{"compound": "hexagonal Ta4BeB7", "space_group": "P63/mmc", "system": "point defect H(i)", "method": "r2SCAN meta-GGA", "binding energy of a single interstitial H atom [eV]": -2.11, "effective volume of one added hydrogen atom [Å3]": 2.6, "difference in total cell magnetic moment (with minus without one interstitial H atom) [Bohr magnetons]": 0.00}
{"compound": "Heusler Co2FeSi", "system": "point defect H(i)", "method": "r2SCAN meta-GGA", "remark": "in a cell of 16 atoms", "binding energy of a single interstitial H atom [eV]": -1.61, "effective volume of one added hydrogen atom [Å3]": 4.0}
{"compound": "monoclinic Bi4As3Te", "space_group": "Pm", "system": "point defect H(i)", "method": "r2SCAN+rVV10", "remark": "in a cell of 16 atoms", "binding energy of a single interstitial H atom [eV]": -0.70, "effective volume of one added hydrogen atom [Å3]": 9.5}
{"compound": "orthorhombic Ho2ReB6", "space_group": "Pbam", "system": "point defect H(i)", "method": "r2SCAN meta-GGA", "remark": "4f moments left out", "binding energy of a single interstitial H atom [eV]": 0.05, "effective volume of one added hydrogen atom [Å3]": 1.9, "difference in total cell magnetic moment (with minus without one interstitial H atom) [Bohr magnetons]": 0.00}
{"compound": "orthorhombic Mg5Sn2", "space_group": "Ibam", "system": "point defect H(i)", "method": "r2SCAN meta-GGA", "binding energy of a single interstitial H atom [eV]": -0.02, "effective volume of one added hydrogen atom [Å3]": 2.4, "difference in total cell magnetic moment (with minus without one interstitial H atom) [Bohr magnetons]": 0.00}
{"compound": "monoclinic AlZr2Ti2TaN6", "space_group": "C2/m", "system": "point defect H(i)", "method": "r2SCAN meta-GGA", "binding energy of a single interstitial H atom [eV]": -1.52, "effective volume of one added hydrogen atom [Å3]": 3.9, "difference in total cell magnetic moment (with minus without one interstitial H atom) [Bohr magnetons]": 0.00}
{"compound": "cubic TiCoSn", "space_group": "F-43m", "system": "point defect H(i)", "method": "r2SCAN meta-GGA", "remark": "in a cell of 12 atoms", "binding energy of a single interstitial H atom [eV]": 0.25, "effective volume of one added hydrogen atom [Å3]": 1.0}
{"compound": "rhombohedral Tb6ScMg22", "space_group": "R3m", "system": "point defect H(i)", "method": "r2SCAN meta-GGA", "remark": "4f moments left out", "binding energy of a single interstitial H atom [eV]": 1.23, "effective volume of one added hydrogen atom [Å3]": -0.1, "difference in total cell magnetic moment (with minus without one interstitial H atom) [Bohr magnetons]": 0.00}
{"compound": "orthorhombic PtSnTe", "space_group": "Pbca", "system": "point defect H(i)", "method": "BEEF-vdW", "remark": "in a cell of 24 atoms", "binding energy of a single interstitial H atom [eV]": -0.84, "effective volume of one added hydrogen atom [Å3]": 9.4}
{"compound": "hexagonal SrCo2Al9", "space_group": "P6/mmm", "system": "point defect H(i)", "method": "r2SCAN meta-GGA", "binding energy of a single interstitial H atom [eV]": -0.15, "effective volume of one added hydrogen atom [Å3]": 2.9, "difference in total cell magnetic moment (with minus without one interstitial H atom) [Bohr magnetons]": 0.00}
{"compound": "tetragonal Tb2MgNi2", "space_group": "P4/mbm", "system": "point defect H(i)", "method": "r2SCAN meta-GGA", "remark": "4f moments left out", "binding energy of a single interstitial H atom [eV]": 0.57, "effective volume of one added hydrogen atom [Å3]": -1.4, "difference in total cell magnetic moment (with minus without one interstitial H atom) [Bohr magnetons]": 0.00}
{"compound": "cubic Ni2B", "space_group": "Fm-3m", "system": "point defect H(i)", "method": "r2SCAN meta-GGA", "binding energy of a single interstitial H atom [eV]": -0.58, "effective volume of one added hydrogen atom [Å3]": 2.4, "difference in total cell magnetic moment (with minus without one interstitial H atom) [Bohr magnetons]": 0.00}
{"compound": "hexagonal Sc3Ti2Pt3", "space_group": "P63/mcm", "system": "point defect H(i)", "method": "r2SCAN meta-GGA", "binding energy of a single interstitial H atom [eV]": 1.06, "effective volume of one added hydrogen atom [Å3]": -3.4}
{"compound": "Mo3Ge2Si4", "space_group": "I4/mmm", "system": "interstitial H", "method": "r2SCAN meta-GGA", "binding energy of a single interstitial H atom [eV]": -1.10, "effective volume of one added hydrogen atom [Å3]": 3.0, "difference in total cell magnetic moment (with minus without one interstitial H atom) [Bohr magnetons]": 0.00}
{"compound": "orthorhombic Sc4Zr2Ti3Al19", "space_group": "Pmmm", "system": "point defect H(i)", "method": "r2SCAN meta-GGA", "binding energy of a single interstitial H atom [eV]": 0.11, "effective volume of one added hydrogen atom [Å3]": 1.0, "difference in total cell magnetic moment (with minus without one interstitial H atom) [Bohr magnetons]": -1.45}
{"compound": "hexagonal Ni3Ge2", "space_group": "P-6m2", "system": "point defect H(i)", "method": "r2SCAN meta-GGA", "binding energy of a single interstitial H atom [eV]": -0.26, "effective volume of one added hydrogen atom [Å3]": 3.9, "difference in total cell magnetic moment (with minus without one interstitial H atom) [Bohr magnetons]": 0.00}
{"compound": "Y3Ni8", "space_group": "Im-3m", "system": "interstitial H", "method": "r2SCAN meta-GGA", "binding energy of a single interstitial H atom [eV]": 0.73, "effective volume of one added hydrogen atom [Å3]": -1.2, "difference in total cell magnetic moment (with minus without one interstitial H atom) [Bohr magnetons]": -0.60}
{"compound": "orthorhombic ScW2B4", "space_group": "Immm", "system": "point defect H(i)", "method": "r2SCAN meta-GGA", "remark": "in a cell of 28 atoms", "binding energy of a single interstitial H atom [eV]": -1.51, "effective volume of one added hydrogen atom [Å3]": 2.9}
{"compound": "rhombohedral Fe2Co7Al6", "space_group": "R-3m", "system": "point defect H(i)", "method": "r2SCAN meta-GGA", "remark": "in a cell of 15 atoms", "binding energy of a single interstitial H atom [eV]": 0.09, "effective volume of one added hydrogen atom [Å3]": 1.6}
{"compound": "Ni2BeSi", "space_group": "P21", "system": "interstitial H", "method": "r2SCAN meta-GGA", "binding energy of a single interstitial H atom [eV]": -0.41, "effective volume of one added hydrogen atom [Å3]": 2.7, "difference in total cell magnetic moment (with minus without one interstitial H atom) [Bohr magnetons]": 0.00}
{"compound": "PrAu2Ga2", "space_group": "P4/nmm", "system": "interstitial H", "method": "r2SCAN meta-GGA", "remark": "4f moments left out", "binding energy of a single interstitial H atom [eV]": -0.25, "effective volume of one added hydrogen atom [Å3]": 2.5, "difference in total cell magnetic moment (with minus without one interstitial H atom) [Bohr magnetons]": 0.00}
{"compound": "BeGeAs2", "space_group": "I-42d", "system": "interstitial H", "method": "r2SCAN+rVV10", "binding energy of a single interstitial H atom [eV]": -1.71, "effective volume of one added hydrogen atom [Å3]": 5.2, "difference in total cell magnetic moment (with minus without one interstitial H atom) [Bohr magnetons]": 0.00}
{"compound": "orthorhombic HoReB4", "space_group": "Pbam", "system": "point defect H(i)", "method": "r2SCAN meta-GGA", "remark": "4f moments left out", "binding energy of a single interstitial H atom [eV]": -1.13, "effective volume of one added hydrogen atom [Å3]": 2.4, "difference in total cell magnetic moment (with minus without one interstitial H atom) [Bohr magnetons]": 0.00}
{"compound": "Sc4Ti9C11", "space_group": "C2/m", "system": "interstitial H", "method": "r2SCAN meta-GGA", "binding energy of a single interstitial H atom [eV]": 1.38, "effective volume of one added hydrogen atom [Å3]": -1.0, "difference in total cell magnetic moment (with minus without one interstitial H atom) [Bohr magnetons]": -0.87}
{"compound": "orthorhombic Zr5PdGe2", "space_group": "Cmcm", "system": "point defect H(i)", "method": "r2SCAN meta-GGA", "binding energy of a single interstitial H atom [eV]": 0.66, "effective volume of one added hydrogen atom [Å3]": -0.6, "difference in total cell magnetic moment (with minus without one interstitial H atom) [Bohr magnetons]": 0.00}
{"compound": "cubic FeNiBeSi", "space_group": "F-43m", "system": "point defect H(i)", "method": "r2SCAN meta-GGA", "binding energy of a single interstitial H atom [eV]": -1.26, "effective volume of one added hydrogen atom [Å3]": 4.7, "difference in total cell magnetic moment (with minus without one interstitial H atom) [Bohr magnetons]": 0.18}
{"compound": "cubic Yb6Cu22Zn", "space_group": "Fm-3m", "system": "point defect H(i)", "method": "r2SCAN meta-GGA", "binding energy of a single interstitial H atom [eV]": 1.08, "effective volume of one added hydrogen atom [Å3]": -3.4, "difference in total cell magnetic moment (with minus without one interstitial H atom) [Bohr magnetons]": 0.00}
{"compound": "trigonal MgWN2", "space_group": "P31", "system": "point defect H(i)", "method": "r2SCAN meta-GGA", "remark": "may include the filling of a band", "binding energy of a single interstitial H atom [eV]": -2.09}
{"compound": "cubic Mg3InTe4", "space_group": "Pm-3m", "system": "point defect H(i)", "method": "r2SCAN meta-GGA", "remark": "in a cell of 8 atoms", "binding energy of a single interstitial H atom [eV]": -0.31, "effective volume of one added hydrogen atom [Å3]": 57.6}
{"compound": "orthorhombic VW2B4", "space_group": "Immm", "system": "point defect H(i)", "method": "r2SCAN meta-GGA", "remark": "in a cell of 28 atoms", "binding energy of a single interstitial H atom [eV]": -1.66, "effective volume of one added hydrogen atom [Å3]": 3.4}
{"compound": "monoclinic Pt6Sn5", "space_group": "C2/c", "system": "point defect H(i)", "method": "r2SCAN meta-GGA", "binding energy of a single interstitial H atom [eV]": -0.62, "effective volume of one added hydrogen atom [Å3]": 6.9, "difference in total cell magnetic moment (with minus without one interstitial H atom) [Bohr magnetons]": 0.00}
{"compound": "PbIn4Te3", "space_group": "I4/mcm", "system": "interstitial H", "method": "r2SCAN+rVV10", "remark": "in a cell of 16 atoms, may include the filling of a band", "binding energy of a single interstitial H atom [eV]": -0.45}